Relaxed structures from a DFT study of interstitial Cl at the 1/2⟨110⟩ edge dislocation in Ag (Fm-3m)

They can include metastable forms and reference structures, such as a clean host or a free molecule. Learned potentials proposed many of the starting structures, and made any amorphous part.

The host after the guest has left (Ag744), relaxed in PBEsol with the first 502 atoms held:
744
Lattice="44.7243 0 0 0.0742 28.0606 2.4825 0 0 9.93" pbc="T T T"
Ag 2.851 1.278 0.74
Ag 17.828 1.309 0.727
Ag 5.831 1.37 0.713
Ag 8.823 1.406 0.7
Ag 11.834 1.407 0.698
Ag 14.84 1.382 0.706
Ag 21.371 8.113 0.733
Ag 38.652 0.923 0.821
Ag 41.619 1.02 0.801
Ag 44.594 1.149 0.772
Ag 2.205 8.219 0.763
Ag 18.615 8.267 0.823
Ag 4.942 8.344 0.886
Ag 15.89 8.344 0.969
Ag 7.666 8.354 1.034
Ag 10.408 8.318 1.119
Ag 13.159 8.323 1.093
Ag 7.291 3.689 1.427
Ag 10.323 3.689 1.405
Ag 13.361 3.683 1.412
Ag 16.388 3.652 1.448
Ag 22.384 3.413 1.539
Ag 1.283 3.509 1.516
Ag 19.396 3.549 1.497
Ag 4.277 3.631 1.471
Ag 28.517 10.221 1.529
Ag 31.339 10.193 1.513
Ag 34.165 10.188 1.512
Ag 36.99 10.206 1.524
Ag 39.812 10.262 1.542
Ag 37.128 3.201 1.586
Ag 40.073 3.27 1.574
Ag 43.03 3.377 1.551
Ag 25.702 10.288 1.553
Ag 22.903 10.407 1.585
Ag 42.62 10.367 1.566
Ag 0.684 10.513 1.605
Ag 20.121 10.562 1.635
Ag 3.462 10.659 1.667
Ag 6.243 10.733 1.748
Ag 17.342 10.686 1.708
Ag 42.49 17.479 1.653
Ag 0.55 17.631 1.697
Ag 3.353 17.748 1.724
Ag 6.171 17.817 1.743
Ag 14.646 17.824 1.748
Ag 17.464 17.769 1.726
Ag 9.02 10.729 1.817
Ag 11.79 10.718 1.832
Ag 14.562 10.723 1.789
Ag 8.997 17.844 1.758
Ag 11.822 17.844 1.761
Ag 8.808 5.973 2.09
Ag 11.844 5.965 2.076
Ag 14.892 5.957 2.115
Ag 17.975 5.896 2.209
Ag 5.738 5.956 2.161
Ag 41.464 5.625 2.344
Ag 23.972 5.651 2.331
Ag 44.409 5.737 2.311
Ag 21.005 5.773 2.288
Ag 2.676 5.865 2.253
Ag 29.819 5.511 2.363
Ag 32.726 5.492 2.366
Ag 35.631 5.503 2.367
Ag 38.542 5.545 2.361
Ag 26.904 5.562 2.354
Ag 38.371 12.588 2.378
Ag 41.173 12.672 2.41
Ag 43.964 12.809 2.443
Ag 7.437 27.154 2.445
Ag 10.408 27.176 2.444
Ag 13.383 27.163 2.445
Ag 21.567 12.853 2.458
Ag 2.026 12.96 2.481
Ag 18.78 12.996 2.5
Ag 4.818 13.067 2.527
Ag 40.976 19.775 2.482
Ag 40.269 26.726 2.541
Ag 43.249 26.849 2.509
Ag 1.503 26.981 2.479
Ag 4.472 27.089 2.455
Ag 16.354 27.112 2.452
Ag 7.614 13.105 2.576
Ag 10.404 13.104 2.605
Ag 13.193 13.098 2.594
Ag 15.985 13.076 2.55
Ag 43.745 19.926 2.555
Ag 1.839 20.052 2.575
Ag 4.688 20.14 2.578
Ag 7.549 20.188 2.581
Ag 10.413 20.203 2.584
Ag 13.275 20.193 2.583
Ag 16.134 20.155 2.579
Ag 1.36 1.215 3.238
Ag 4.34 1.331 3.207
Ag 19.32 1.252 3.226
Ag 7.325 1.394 3.187
Ag 10.328 1.41 3.181
Ag 13.339 1.399 3.183
Ag 16.335 1.353 3.197
Ag 31.307 7.837 3.17
Ag 34.17 7.833 3.171
Ag 25.595 7.933 3.179
Ag 28.447 7.867 3.174
Ag 37.033 7.854 3.174
Ag 39.893 7.911 3.177
Ag 22.768 8.042 3.195
Ag 42.737 8.008 3.181
Ag 0.821 8.142 3.21
Ag 39.749 14.986 3.238
Ag 40.134 0.966 3.295
Ag 43.105 1.082 3.269
Ag 19.987 8.192 3.252
Ag 3.578 8.291 3.299
Ag 42.539 15.107 3.282
Ag 0.601 15.26 3.319
Ag 17.251 8.322 3.375
Ag 6.304 8.363 3.445
Ag 3.395 15.386 3.351
Ag 17.415 15.407 3.36
Ag 6.198 15.457 3.383
Ag 9.004 15.478 3.409
Ag 11.808 15.476 3.415
Ag 14.612 15.46 3.395
Ag 0.195 22.325 3.434
Ag 3.134 22.431 3.405
Ag 6.052 22.502 3.391
Ag 8.961 22.537 3.387
Ag 11.866 22.54 3.388
Ag 14.774 22.515 3.392
Ag 17.692 22.455 3.404
Ag 14.527 8.338 3.522
Ag 41.941 22.197 3.485
Ag 9.034 8.334 3.572
Ag 11.785 8.315 3.603
Ag 5.781 3.67 3.93
Ag 8.806 3.692 3.894
Ag 11.843 3.686 3.887
Ag 14.876 3.675 3.91
Ag 41.549 3.32 4.047
Ag 44.516 3.442 4.017
Ag 20.892 3.481 4.002
Ag 2.778 3.575 3.977
Ag 17.894 3.609 3.955
Ag 27.108 10.249 4.022
Ag 29.928 10.204 4.002
Ag 32.752 10.188 3.993
Ag 35.578 10.193 3.999
Ag 38.402 10.228 4.015
Ag 24.3 10.341 4.05
Ag 41.218 10.309 4.035
Ag 38.599 3.23 4.064
Ag 44.016 10.436 4.065
Ag 21.511 10.482 4.09
Ag 2.073 10.59 4.115
Ag 41.101 17.405 4.104
Ag 18.733 10.634 4.151
Ag 4.852 10.708 4.189
Ag 15.952 10.715 4.233
Ag 43.88 17.557 4.16
Ag 1.949 17.695 4.195
Ag 4.76 17.789 4.216
Ag 7.584 17.835 4.234
Ag 10.41 17.846 4.244
Ag 13.234 17.837 4.239
Ag 16.056 17.802 4.22
Ag 43.327 24.556 4.23
Ag 1.575 24.684 4.197
Ag 4.529 24.784 4.176
Ag 7.472 24.844 4.168
Ag 16.298 24.805 4.175
Ag 10.412 24.866 4.168
Ag 13.353 24.854 4.169
Ag 7.633 10.738 4.27
Ag 10.406 10.721 4.314
Ag 13.175 10.72 4.3
Ag 16.433 5.937 4.64
Ag 7.278 5.972 4.6
Ag 10.327 5.968 4.559
Ag 13.363 5.963 4.571
Ag 19.499 5.839 4.736
Ag 4.199 5.92 4.693
Ag 28.363 5.532 4.842
Ag 31.273 5.498 4.847
Ag 34.178 5.494 4.849
Ag 37.086 5.52 4.848
Ag 25.441 5.602 4.827
Ag 40.001 5.581 4.837
Ag 22.495 5.708 4.795
Ag 42.932 5.678 4.812
Ag 1.173 5.801 4.769
Ag 36.968 12.568 4.845
Ag 39.773 12.623 4.877
Ag 42.57 12.736 4.909
Ag 0.633 12.886 4.944
Ag 2.988 27.04 4.948
Ag 5.954 27.127 4.931
Ag 14.869 27.143 4.93
Ag 17.839 27.069 4.942
Ag 8.922 27.17 4.926
Ag 11.896 27.174 4.927
Ag 20.174 12.93 4.96
Ag 3.421 13.022 4.986
Ag 17.383 13.045 5.007
Ag 6.216 13.094 5.035
Ag 42.354 19.851 5.01
Ag 41.759 26.784 5.008
Ag 44.739 26.916 4.976
Ag 9.01 13.107 5.078
Ag 11.798 13.101 5.087
Ag 14.588 13.092 5.058
Ag 0.425 19.994 5.052
Ag 3.261 20.101 5.06
Ag 17.561 20.123 5.059
Ag 6.118 20.168 5.062
Ag 8.981 20.199 5.065
Ag 11.844 20.201 5.067
Ag 14.705 20.178 5.064
Ag 44.594 1.149 5.736
Ag 2.851 1.278 5.705
Ag 17.828 1.309 5.692
Ag 5.831 1.37 5.678
Ag 8.823 1.406 5.665
Ag 11.834 1.407 5.663
Ag 14.84 1.382 5.671
Ag 29.877 7.848 5.654
Ag 32.739 7.832 5.652
Ag 35.602 7.84 5.655
Ag 27.019 7.895 5.659
Ag 38.464 7.878 5.658
Ag 24.177 7.982 5.667
Ag 41.318 7.954 5.66
Ag 21.371 8.113 5.698
Ag 44.147 8.07 5.673
Ag 2.206 8.219 5.728
Ag 41.145 15.039 5.744
Ag 38.651 0.923 5.786
Ag 41.619 1.02 5.766
Ag 18.615 8.267 5.788
Ag 43.932 15.184 5.784
Ag 1.997 15.329 5.818
Ag 4.796 15.429 5.849
Ag 18.814 15.36 5.824
Ag 4.942 8.344 5.851
Ag 15.89 8.344 5.934
Ag 16.013 15.44 5.86
Ag 7.601 15.472 5.88
Ag 10.407 15.479 5.898
Ag 13.21 15.471 5.89
Ag 43.437 22.262 5.939
Ag 1.668 22.382 5.9
Ag 4.594 22.471 5.879
Ag 7.507 22.523 5.871
Ag 10.414 22.542 5.87
Ag 13.32 22.531 5.872
Ag 16.231 22.489 5.879
Ag 7.666 8.354 5.999
Ag 10.408 8.318 6.084
Ag 13.159 8.323 6.058
Ag 4.277 3.631 6.436
Ag 7.291 3.689 6.392
Ag 10.324 3.689 6.37
Ag 13.361 3.683 6.378
Ag 16.388 3.652 6.413
Ag 40.073 3.27 6.54
Ag 22.384 3.413 6.504
Ag 43.03 3.377 6.516
Ag 1.283 3.509 6.481
Ag 19.396 3.549 6.462
Ag 28.517 10.221 6.494
Ag 31.34 10.193 6.478
Ag 34.165 10.188 6.477
Ag 36.99 10.206 6.489
Ag 25.702 10.289 6.518
Ag 39.812 10.262 6.507
Ag 42.62 10.367 6.531
Ag 37.128 3.201 6.55
Ag 22.903 10.407 6.55
Ag 0.684 10.512 6.57
Ag 20.121 10.562 6.6
Ag 3.462 10.659 6.632
Ag 42.49 17.479 6.618
Ag 8.942 24.859 6.65
Ag 6.243 10.733 6.713
Ag 17.343 10.687 6.673
Ag 0.55 17.631 6.662
Ag 3.353 17.748 6.689
Ag 6.171 17.817 6.708
Ag 8.997 17.844 6.723
Ag 11.822 17.844 6.725
Ag 14.646 17.824 6.713
Ag 17.464 17.769 6.691
Ag 41.834 24.489 6.733
Ag 0.092 24.622 6.695
Ag 3.054 24.738 6.667
Ag 6.001 24.819 6.653
Ag 14.825 24.834 6.654
Ag 17.773 24.765 6.664
Ag 11.883 24.864 6.651
Ag 9.02 10.73 6.781
Ag 11.79 10.718 6.797
Ag 14.563 10.723 6.754
Ag 11.843 5.965 7.041
Ag 5.738 5.956 7.126
Ag 8.807 5.973 7.055
Ag 14.893 5.957 7.08
Ag 2.676 5.865 7.218
Ag 17.974 5.896 7.174
Ag 29.819 5.511 7.328
Ag 32.726 5.492 7.331
Ag 35.631 5.503 7.332
Ag 38.542 5.546 7.326
Ag 26.904 5.562 7.319
Ag 41.464 5.625 7.309
Ag 23.972 5.651 7.296
Ag 44.409 5.737 7.276
Ag 21.005 5.773 7.252
Ag 38.371 12.589 7.343
Ag 41.173 12.673 7.375
Ag 43.964 12.809 7.408
Ag 21.567 12.853 7.423
Ag 2.026 12.96 7.446
Ag 40.976 19.775 7.447
Ag 1.503 26.981 7.444
Ag 4.472 27.089 7.42
Ag 16.354 27.112 7.416
Ag 7.437 27.154 7.41
Ag 10.408 27.176 7.409
Ag 13.383 27.163 7.411
Ag 18.78 12.996 7.465
Ag 4.818 13.067 7.492
Ag 7.614 13.105 7.541
Ag 15.985 13.076 7.515
Ag 43.745 19.926 7.52
Ag 1.839 20.052 7.54
Ag 4.688 20.14 7.543
Ag 7.549 20.188 7.546
Ag 10.413 20.203 7.549
Ag 13.275 20.193 7.548
Ag 16.134 20.155 7.544
Ag 40.269 26.726 7.506
Ag 43.249 26.849 7.474
Ag 10.404 13.104 7.57
Ag 13.192 13.098 7.559
Ag 10.327 1.41 8.146
Ag 13.339 1.398 8.148
Ag 31.307 7.837 8.135
Ag 34.17 7.833 8.136
Ag 25.595 7.933 8.144
Ag 28.447 7.867 8.139
Ag 37.033 7.854 8.139
Ag 39.893 7.911 8.141
Ag 42.737 8.008 8.146
Ag 43.105 1.082 8.234
Ag 1.36 1.215 8.203
Ag 4.34 1.331 8.172
Ag 19.32 1.252 8.191
Ag 7.325 1.394 8.152
Ag 16.335 1.353 8.162
Ag 22.768 8.043 8.16
Ag 0.821 8.142 8.175
Ag 19.987 8.192 8.217
Ag 39.749 14.986 8.203
Ag 42.539 15.107 8.247
Ag 40.134 0.966 8.26
Ag 3.578 8.291 8.264
Ag 17.251 8.322 8.34
Ag 0.601 15.26 8.284
Ag 3.395 15.386 8.316
Ag 17.414 15.407 8.325
Ag 6.198 15.457 8.348
Ag 6.304 8.363 8.41
Ag 9.004 15.478 8.374
Ag 11.808 15.476 8.38
Ag 14.612 15.46 8.36
Ag 41.941 22.198 8.45
Ag 0.196 22.325 8.399
Ag 3.134 22.43 8.37
Ag 6.052 22.502 8.356
Ag 8.961 22.537 8.352
Ag 11.866 22.54 8.353
Ag 14.774 22.515 8.357
Ag 17.692 22.455 8.369
Ag 9.034 8.333 8.537
Ag 14.527 8.338 8.487
Ag 11.785 8.315 8.568
Ag 2.778 3.575 8.942
Ag 17.894 3.609 8.92
Ag 5.782 3.67 8.895
Ag 8.805 3.692 8.86
Ag 11.843 3.686 8.852
Ag 14.877 3.675 8.874
Ag 38.599 3.23 9.029
Ag 41.55 3.319 9.012
Ag 44.516 3.442 8.982
Ag 20.893 3.481 8.967
Ag 27.108 10.249 8.987
Ag 29.928 10.204 8.967
Ag 32.752 10.188 8.958
Ag 35.578 10.193 8.964
Ag 38.402 10.228 8.98
Ag 24.3 10.341 9.015
Ag 41.218 10.309 9
Ag 44.016 10.436 9.03
Ag 21.51 10.483 9.055
Ag 2.073 10.59 9.08
Ag 18.732 10.634 9.116
Ag 41.101 17.405 9.068
Ag 43.88 17.557 9.124
Ag 4.529 24.783 9.141
Ag 7.472 24.844 9.133
Ag 16.298 24.805 9.14
Ag 10.413 24.866 9.133
Ag 13.353 24.854 9.134
Ag 4.852 10.708 9.154
Ag 7.633 10.737 9.235
Ag 15.952 10.715 9.198
Ag 1.949 17.695 9.159
Ag 4.761 17.789 9.18
Ag 7.584 17.835 9.198
Ag 10.41 17.847 9.208
Ag 13.234 17.837 9.203
Ag 16.056 17.802 9.184
Ag 43.327 24.556 9.195
Ag 1.575 24.684 9.162
Ag 10.405 10.721 9.279
Ag 13.175 10.721 9.265
Ag 10.328 5.968 9.524
Ag 13.363 5.963 9.535
Ag 16.434 5.937 9.606
Ag 7.278 5.973 9.566
Ag 1.173 5.801 9.734
Ag 19.5 5.839 9.701
Ag 4.199 5.92 9.658
Ag 28.363 5.532 9.807
Ag 31.273 5.498 9.812
Ag 34.178 5.494 9.814
Ag 37.086 5.52 9.813
Ag 25.441 5.602 9.792
Ag 40.001 5.581 9.802
Ag 22.495 5.708 9.76
Ag 42.932 5.678 9.777
Ag 36.968 12.568 9.81
Ag 39.773 12.623 9.842
Ag 42.57 12.736 9.874
Ag 0.633 12.886 9.909
Ag 20.174 12.93 9.925
Ag 44.739 26.916 9.94
Ag 2.988 27.04 9.912
Ag 5.954 27.127 9.895
Ag 14.869 27.143 9.894
Ag 17.839 27.069 9.906
Ag 8.921 27.17 9.89
Ag 11.896 27.174 9.892
Ag 3.421 13.022 9.951
Ag 17.383 13.045 9.972
Ag 6.216 13.094 10
Ag 9.01 13.106 10.043
Ag 14.588 13.092 10.023
Ag 42.354 19.851 9.974
Ag 0.425 19.994 10.016
Ag 3.261 20.101 10.024
Ag 17.561 20.123 10.023
Ag 6.118 20.168 10.026
Ag 8.981 20.199 10.029
Ag 11.844 20.201 10.031
Ag 14.705 20.178 10.028
Ag 41.759 26.784 9.972
Ag 11.798 13.101 10.052
Ag 29.877 7.848 10.619
Ag 32.739 7.832 10.617
Ag 35.602 7.84 10.62
Ag 27.019 7.895 10.624
Ag 38.464 7.878 10.623
Ag 24.177 7.982 10.632
Ag 41.318 7.954 10.625
Ag 44.147 8.07 10.638
Ag 41.145 15.039 10.708
Ag 43.932 15.184 10.748
Ag 1.997 15.329 10.782
Ag 4.796 15.429 10.813
Ag 16.014 15.439 10.824
Ag 18.814 15.36 10.788
Ag 7.601 15.472 10.844
Ag 4.595 22.471 10.843
Ag 7.507 22.523 10.835
Ag 10.414 22.542 10.834
Ag 13.32 22.531 10.836
Ag 16.231 22.489 10.843
Ag 10.406 15.479 10.862
Ag 13.21 15.471 10.854
Ag 43.437 22.262 10.903
Ag 1.668 22.382 10.864
Ag 3.054 24.739 11.631
Ag 6.002 24.819 11.617
Ag 14.825 24.834 11.618
Ag 17.773 24.765 11.628
Ag 8.943 24.859 11.614
Ag 11.883 24.864 11.615
Ag 41.834 24.489 11.697
Ag 0.092 24.622 11.659
Ag 26.768 0.944 0.816
Ag 29.738 0.881 0.825
Ag 32.713 0.858 0.827
Ag 35.686 0.871 0.828
Ag 23.794 1.052 0.793
Ag 20.812 1.187 0.761
Ag 28.304 3.215 1.581
Ag 31.248 3.175 1.585
Ag 34.188 3.17 1.587
Ag 25.353 3.294 1.567
Ag 39.712 17.345 1.584
Ag 25.832 17.373 1.585
Ag 23.054 17.515 1.652
Ag 20.268 17.664 1.696
Ag 32.773 19.719 2.147
Ag 30.026 19.703 2.204
Ag 35.52 19.691 2.204
Ag 32.761 12.556 2.338
Ag 35.565 12.558 2.349
Ag 27.299 19.698 2.344
Ag 38.247 19.675 2.345
Ag 27.154 12.611 2.386
Ag 29.958 12.569 2.353
Ag 24.356 12.706 2.422
Ag 24.57 19.806 2.479
Ag 25.291 26.754 2.535
Ag 22.306 26.884 2.501
Ag 19.326 27.014 2.47
Ag 21.801 19.96 2.55
Ag 18.983 20.08 2.572
Ag 31.278 26.631 2.572
Ag 34.289 26.625 2.573
Ag 37.288 26.649 2.564
Ag 28.277 26.666 2.561
Ag 28.582 14.949 3.191
Ag 31.374 14.934 3.154
Ag 34.162 14.928 3.152
Ag 36.954 14.932 3.188
Ag 25.788 15.013 3.243
Ag 28.253 0.907 3.305
Ag 31.225 0.865 3.309
Ag 34.2 0.86 3.31
Ag 37.169 0.891 3.308
Ag 25.282 0.993 3.289
Ag 22.304 1.118 3.26
Ag 22.998 15.145 3.287
Ag 20.211 15.297 3.324
Ag 20.63 22.358 3.43
Ag 23.61 22.231 3.48
Ag 26.658 22.117 3.568
Ag 38.896 22.092 3.57
Ag 29.737 22.073 3.653
Ag 32.779 22.068 3.678
Ag 35.819 22.06 3.653
Ag 30.001 17.311 3.95
Ag 32.771 17.315 3.92
Ag 35.542 17.3 3.949
Ag 23.871 3.349 4.037
Ag 27.222 17.331 4.026
Ag 38.321 17.309 4.024
Ag 26.83 3.249 4.058
Ag 29.776 3.19 4.066
Ag 32.718 3.168 4.068
Ag 35.658 3.181 4.069
Ag 24.442 17.437 4.104
Ag 21.663 17.594 4.159
Ag 18.868 17.723 4.194
Ag 22.226 24.59 4.223
Ag 19.252 24.715 4.192
Ag 31.262 24.349 4.346
Ag 34.3 24.343 4.346
Ag 28.231 24.369 4.316
Ag 37.328 24.351 4.318
Ag 40.337 24.427 4.273
Ag 25.219 24.456 4.268
Ag 31.397 19.716 4.644
Ag 34.149 19.71 4.645
Ag 31.36 12.56 4.825
Ag 34.163 12.555 4.823
Ag 28.661 19.69 4.751
Ag 36.885 19.673 4.751
Ag 28.556 12.584 4.851
Ag 25.754 12.651 4.886
Ag 22.961 12.776 4.922
Ag 25.937 19.738 4.9
Ag 39.609 19.711 4.901
Ag 23.192 19.885 5.006
Ag 20.397 20.026 5.047
Ag 26.783 26.703 5.032
Ag 38.779 26.68 5.036
Ag 23.798 26.816 5.001
Ag 20.815 26.952 4.967
Ag 29.775 26.643 5.05
Ag 32.784 26.625 5.056
Ag 35.791 26.631 5.052
Ag 32.768 14.932 5.63
Ag 35.557 14.927 5.649
Ag 20.812 1.187 5.726
Ag 29.979 14.938 5.651
Ag 27.185 14.972 5.7
Ag 38.352 14.95 5.695
Ag 24.392 15.072 5.749
Ag 26.768 0.944 5.781
Ag 29.738 0.881 5.79
Ag 32.713 0.858 5.792
Ag 35.686 0.871 5.793
Ag 23.794 1.052 5.758
Ag 21.605 15.223 5.788
Ag 22.113 22.297 5.934
Ag 19.158 22.411 5.897
Ag 40.428 22.137 6.005
Ag 25.124 22.167 6.002
Ag 28.201 22.085 6.099
Ag 37.354 22.066 6.1
Ag 31.261 22.07 6.155
Ag 34.295 22.063 6.155
Ag 31.387 17.315 6.41
Ag 34.156 17.309 6.41
Ag 28.304 3.215 6.546
Ag 25.353 3.294 6.532
Ag 28.612 17.313 6.467
Ag 36.931 17.296 6.466
Ag 39.712 17.345 6.549
Ag 25.832 17.373 6.55
Ag 31.248 3.175 6.55
Ag 34.188 3.17 6.552
Ag 23.054 17.515 6.617
Ag 20.268 17.664 6.661
Ag 23.72 24.521 6.727
Ag 20.736 24.656 6.688
Ag 32.781 24.346 6.832
Ag 35.816 24.342 6.818
Ag 26.723 24.403 6.775
Ag 29.745 24.354 6.817
Ag 38.835 24.379 6.779
Ag 32.773 19.719 7.112
Ag 30.026 19.703 7.169
Ag 35.52 19.691 7.169
Ag 29.958 12.569 7.318
Ag 32.761 12.556 7.303
Ag 35.566 12.558 7.314
Ag 27.299 19.698 7.309
Ag 38.247 19.675 7.31
Ag 27.155 12.611 7.351
Ag 24.356 12.707 7.387
Ag 24.57 19.806 7.444
Ag 19.326 27.014 7.435
Ag 21.801 19.96 7.515
Ag 18.983 20.08 7.537
Ag 31.277 26.63 7.537
Ag 34.289 26.625 7.538
Ag 37.287 26.649 7.529
Ag 28.277 26.666 7.526
Ag 25.291 26.754 7.5
Ag 22.306 26.884 7.466
Ag 31.374 14.934 8.119
Ag 34.162 14.928 8.117
Ag 22.304 1.118 8.225
Ag 28.582 14.949 8.156
Ag 36.954 14.932 8.153
Ag 25.787 15.013 8.208
Ag 28.253 0.907 8.27
Ag 31.225 0.865 8.274
Ag 34.2 0.86 8.275
Ag 37.169 0.891 8.273
Ag 25.282 0.993 8.254
Ag 22.998 15.145 8.252
Ag 20.211 15.297 8.289
Ag 23.61 22.231 8.445
Ag 20.63 22.358 8.395
Ag 26.658 22.117 8.533
Ag 38.896 22.092 8.535
Ag 29.737 22.073 8.618
Ag 32.779 22.068 8.643
Ag 35.819 22.06 8.618
Ag 30.001 17.311 8.915
Ag 32.771 17.316 8.885
Ag 35.542 17.3 8.914
Ag 26.83 3.249 9.023
Ag 29.776 3.19 9.031
Ag 32.718 3.168 9.033
Ag 35.658 3.181 9.034
Ag 23.871 3.349 9.002
Ag 27.222 17.331 8.991
Ag 38.321 17.309 8.989
Ag 24.442 17.437 9.069
Ag 21.663 17.594 9.124
Ag 18.868 17.723 9.159
Ag 40.337 24.427 9.238
Ag 25.219 24.456 9.233
Ag 22.226 24.59 9.188
Ag 19.252 24.715 9.157
Ag 31.262 24.349 9.311
Ag 34.3 24.343 9.311
Ag 28.231 24.369 9.281
Ag 37.328 24.351 9.283
Ag 31.397 19.716 9.609
Ag 34.149 19.71 9.609
Ag 28.661 19.69 9.716
Ag 36.885 19.673 9.716
Ag 28.556 12.584 9.816
Ag 31.36 12.56 9.79
Ag 34.163 12.555 9.788
Ag 25.754 12.651 9.851
Ag 22.961 12.776 9.887
Ag 25.937 19.738 9.865
Ag 39.609 19.711 9.866
Ag 20.815 26.952 9.932
Ag 23.192 19.885 9.971
Ag 20.397 20.025 10.012
Ag 29.775 26.643 10.015
Ag 32.784 26.625 10.021
Ag 35.791 26.632 10.017
Ag 26.783 26.703 9.997
Ag 38.779 26.68 10.001
Ag 23.798 26.816 9.966
Ag 29.979 14.938 10.616
Ag 32.768 14.932 10.595
Ag 35.557 14.927 10.614
Ag 27.185 14.972 10.665
Ag 38.352 14.95 10.66
Ag 24.392 15.072 10.713
Ag 21.605 15.223 10.753
Ag 22.113 22.297 10.899
Ag 19.158 22.411 10.862
Ag 40.428 22.137 10.97
Ag 25.124 22.167 10.967
Ag 28.202 22.086 11.065
Ag 31.262 22.07 11.12
Ag 34.295 22.063 11.12
Ag 37.354 22.066 11.065
Ag 28.612 17.313 11.432
Ag 31.387 17.315 11.375
Ag 34.156 17.309 11.374
Ag 36.931 17.296 11.431
Ag 26.723 24.403 11.74
Ag 38.835 24.379 11.743
Ag 23.72 24.521 11.691
Ag 20.736 24.656 11.653
Ag 32.781 24.346 11.797
Ag 35.816 24.342 11.783
Ag 29.745 24.354 11.782
